Calculated properties

Crystal  System  Method  Remark  Excess energy per surface area (mean of both faces, relative to the crystal) [J/m²]  Energy relative to the bulk monoclinic (P21/c) phase [meV per cation]
freestanding ZrO2 membrane with (111) faces and 8 cation layers, derived from the polar oIII polymorph (Pca2_1)  polar axis c, in-plane lattice relaxed, with areas as cut, bare  r²SCAN+rVV10  not checked against measurements; includes the effect of the field from its faces' net charge  1.668  332.5